Task: estimate the r2SCAN+rVV10 result for Ag2 F4 O1 Ti1 (space group Pnma).
Answer: calculated Kane energy of the transition across the least direct gap 0.26 eV

Task: estimate the r2SCAN meta-GGA result for Ca2 K1 S12 Sr2 Ta3 (space group I-42d).
Answer: calculated Kane energy of the transition across the least direct gap 0.67 eV

Q: What does r2SCAN+rVV10 give for As1 K1 Sn1 (space group P6₃mc)?
A: The calculated Kane energy of the transition across the least direct gap is 1.99 eV and the calculated height of the onset of absorption above the band gap is 0.41 eV.

Task: estimate the r2SCAN meta-GGA result for Al2 Ba1 Se4 (space group Cccm) (gap: G0W0, wavelength: 230, thickness: 500).
Answer: calculated Kane energy of the transition across the least direct gap 0.00 eV

Q: What does r2SCAN+rVV10 give for As2 Hg1 K4 (space group R-3m)?
A: The calculated Kane energy of the transition across the least direct gap is 0.00 eV and the calculated height of the onset of absorption above the band gap is 0.71 eV.

Q: What does r2SCAN+rVV10 give for I2 In1 Rb1 (space group P4/mmm)?
A: The calculated Kane energy of the transition across the least direct gap is 1.60 eV and the calculated height of the onset of absorption above the band gap is 0.73 eV.

Task: estimate the r2SCAN meta-GGA result for BaZnAsH (space group P3m1).
Answer: calculated Kane energy of the transition across the least direct gap 0.54 eV and calculated height of the onset of absorption above the band gap 0.19 eV

Q: What does r2SCAN meta-GGA give for Ag1 As1 Mo1 O6 (space group P2₁2₁2₁)?
A: The calculated Kane energy of the transition across the least direct gap is 0.02 eV.